Task: estimate the LDA result for As substituting for Ti (11-fold site) in Ti (P6/mmm) (1 in 36) (remark: doubtful: it includes the strain energy of another functional's geometry).
Answer: substitutional energy -1.6 eV

Task: estimate the PBEsol+D3(BJ) result for the In_{Tl} defect (site 1 of 2) in I₆LaRbTl₂ (R3, No. 146) (sublattice concentration 1/6) (remark: doubtful: it includes the strain energy of another functional's geometry).
Answer: substitutional energy 0.4 eV

Task: estimate the HSE06 result for the Re_{Si} defect in pentaniobium trisilicide (Nb₅Si₃) (P6₃/mcm, No. 193) (sublattice concentration 1/12).
Answer: substitutional energy 2.1 eV

Task: estimate the WC result for the Ag_{Rh} defect (site 1 of 3) in Ge₃La₂Rh₄Si (P4̄m2, No. 115) (sublattice concentration 1/16) (remark: doubtful: it includes the strain energy of another functional's geometry).
Answer: substitutional energy 1.4 eV

Task: estimate the SevenNet-0 (machine-learned potential) result for the Mo_{Cu} defect in L12 Cu₃Pt (sublattice concentration 1/24).
Answer: substitutional energy 0.2 eV

Q: What does PBEsol give for Zn substituting for Al in MoSi2-type Au2Al (I4/mmm) (1 in 16)?
A: The substitutional energy is 0.7 eV.

Q: What does MACE-MPA-0 (machine-learned potential) give for the Mn_{Si} defect in HfPtSi (Pnma, No. 62) (sublattice concentration 1/8)?
A: The substitutional energy is 2.0 eV.

Task: estimate the r2SCAN+SOC result for the Sn_{Sb} defect (site 1 of 2) in Sb₃Sc₄Se (Cmmm, No. 65) (sublattice concentration 1/12) (remark: doubtful: it includes the strain energy of another functional's geometry).
Answer: substitutional energy 0.9 eV